crystal	system	functional	remark	result
α-Ga2O3 (11-20)–W interface	-	DFT-r2SCAN	-	interface energy -0.22 J/m²
Si0.875Ge0.125/Si on Si(001)	-	HSE06 + spin-orbit coupling	-	electron barrier from the first layer into the second -0.032 eV; hole barrier from the first layer into the second 0.133 eV; computed first layer's gap 1.022 eV; computed second layer's gap 1.123 eV
ZrS3/SnS2 van der Waals heterostructure	-	HSE06 with r2SCAN's spin-orbit shift	-	computed lower sheet's gap 2.457 eV; computed upper sheet's gap 2.013 eV
rhombohedral Sb (0001)/cubic TaC (100) interface	-	r2SCAN+rVV10	-	work of separation 0.78 J/m²; shortest distance across 2.88 Å; contact potential 0.79 eV
Cd3Bi/HfO2 gate stack	-	DFT-r2SCAN	a learned potential made the glass; this method failed a lab check: effective work function on HfO₂	effective work function 3.946 eV
crystalline Mo3WN4/ZrO2 gate stack, interfacial oxygen 7 nm⁻²	-	DFT-r2SCAN	a learned potential made the glass	work function of the parted electrode 6.176 eV
Pd_Ti substitutional defect at the interface between TiSi(111) and Si(001)	0.56 x 10^14 cm^-2	DFT-r2SCAN	another sort of site lies lower; an idealized interface; this method failed its lab check	segregation energy (from the interior of TiSi) -0.95 eV; shift of the electron barrier (doped less clean) 0.03 eV
AlAs1−xSbx (x = 0.3125)/InxGa1−xAs (x = 0.5) heterojunction, strained to InP (001)	-	HSE06 + spin-orbit coupling	-	electron barrier from the first layer into the second -0.753 eV; hole barrier from the first layer into the second -0.118 eV; computed first layer's gap 1.523 eV; computed second layer's gap 0.652 eV
rhombohedral PdCoO2 (01-12)/cubic BN (110)	-	r2SCAN+rVV10 with HSE06 band edges	this method failed a lab check: a barrier's change between two metals on one substrate	electron barrier 3.44 eV; hole barrier 2.35 eV
rhombohedral Bi (0001)/orthorhombic MoO3 (100) interface	-	r2SCAN+rVV10	-	shortest distance across 2.93 Å; interface dipole -2.59 eV
Mo (110) coating on Sr-terminated SrZrO3 (101) (orthorhombic perovskite structure)	-	r2SCAN+rVV10	this method failed a lab check: a work of adhesion's change between two substrates	work of separation 1.09 J/m²; work of adhesion (at most twice the metal's surface energy) 1.09 J/m²; contact angle 133 degrees
tetragonal Ga2AsP (100) [zincblende (110)]/cubic ScF3 (110)	-	r2SCAN+rVV10 with HSE06 band edges	-	valence offset (film less substrate) 5.83 eV; conduction offset (film less substrate) -1.21 eV
Ga (010) coating on Si2N2O (110) (sinoite structure)	-	r2SCAN+rVV10	-	spacing 2.01 Å
cubic La2O3 (110)/orthorhombic BaTiO3 (010) interface	-	r2SCAN+rVV10	-	work of separation 1.92 J/m²; shortest distance across 1.90 Å; interface dipole -1.64 eV
La_Ni substitutional defect at the interface between NiGe(101) and Ge(111)	0.9 x 10^14 cm^-2	DFT-r2SCAN	another sort of site lies lower; an idealized interface; this method failed its lab check	segregation energy (from the interior of NiGe) -4.04 eV; shift of the electron barrier (doped less clean) -0.01 eV
cubic LaSe (100)/orthorhombic YF3 (010)	-	r2SCAN+rVV10 with HSE06 band edges	this method failed a lab check: a barrier's change between two metals on one substrate	electron barrier 1.86 eV; hole barrier 8.45 eV